Crystal  Symmetry  System  Functional  Remark  Result
the gas-phase dissociative ionization e⁻ + Sb(NH2) → Sb + NH2⁺ + 2 e⁻  -  -  ωB97M-V//ωB97X-D3(BJ)  not checked against measurements; a ground state's spin is unsure  thermochemical threshold energy at 0 K 13.49 eV
amorphous In-Ga oxide (In:Ga = 3:1)  -  In atom (with a share of the trapped electrons; neighbours O at 2.11, 2.11, 2.26 and 2.42 Å; nearest metal Ga at 2.74 Å; 1.66 Å from the defect) at an O vacancy holding one H (charge -1; as H on metal; the missing O was bonded to 3 In and 1 Ga; nearest metals Ga at 1.3 Å, In at 1.7 Å, In at 2.6 Å, In at 2.6 Å and In at 3.7 Å)  r2SCAN  not checked against measurements; a learned potential made the glass; metals trap two of the electrons, and in HSE06 such forms are almost never as stable as charge +1; without the cell's charged background, about 0.2 eV higher per unit of positive charge; with the core hole its sign may differ  initial-state In 1s binding-energy shift (relative to its element's mean in the defect-free film) -0.03 eV; initial-state In 1s binding-energy shift (relative to the same atom without the defect) 0.28 eV
reaction of adsorbed Si₃H₈ with adsorbed Br to form adsorbed SiH₃SiH₂SiH₂ and adsorbed HBr on the Si-terminated (101̄2) facet of NbSi₂  -  -  r2SCAN+rVV10//rev-vdW-DF2  not checked against measurements  reaction energy (each species adsorbed separately) 1.05 eV
RhSi  P2₁3, no. 198  interstitial Si (Siᵢ)  PBEsol  not checked against measurements; its lowest form is Si on Rh's site plus Rh interstitial  effective formation energy (stoichiometric crystal at 300 °C) 5.21 eV; binding energy (positive if they attract) (Si on Rh's site and Rh interstitial) 2.86 eV
AbbA-BccB-CaaC-stacked 3-layer InSe  -  registry given bottom first, anions in caps, applied Ez = D/ε0 with z pointing up, frozen ions  HSE06 on r2SCAN+rVV10 geometries  not checked against measurements  out-of-plane electronic polarizability per area over ε0 (slope of the potential step against the field) 21.45 Å
initially bare bixbyite In2O3(111), after adsorbing 6.8 H per nm²  -  1.78 nm² cell  r2SCAN+rVV10  a rebuilt layer, which a real surface needn't reach; electrons probably enter the slab's conduction band, so it's sensitive to the cell and method; from a provisional projection  mean ICOHP of the intact back bonds to O before the modification (surface In bonded to 1 H of the added atoms) -3.79 eV; mean ICOHP of the intact back bonds to O after the modification (surface In bonded to 1 H of the added atoms) -3.07 eV
bare Ru(0001)  -  reaction [C4H9S]* + RuCp2 → C5H5* + [C4H9S]Ru(C5H5) (RuCp2 = bis(cyclopentadienyl)ruthenium) at a full inhibitor layer of butanethiol (bound by BuSH → C4H9S* + ½ H2; 5.7 per nm²), 1.57 nm² cell, gas at 10 Pa  transition-state theory on rev-vdW-DF2//r2SCAN+rVV10  not checked against measurements; a higher saddle may lie on the way; an inhibitor lifts off the surface, over an unknown barrier; from a constrained structure, not a true saddle; includes a rearrangement of the surface; the top may be a constrained point on the way into the layer; with estimated vibrations  log10 of the net rate per site in s⁻¹, ignoring competing reactions (150 °C) -46.2; log10 of the net rate per site in s⁻¹, ignoring competing reactions (250 °C) -37.5; log10 of the net rate per site in s⁻¹, ignoring competing reactions (350 °C) -31.5
gaseous aniline  -  -  binary-encounter-Bethe (BEB) theory on Hartree-Fock orbitals with an ωB97M-V threshold  -  peak total electron-impact ionization cross section 15.1 Å²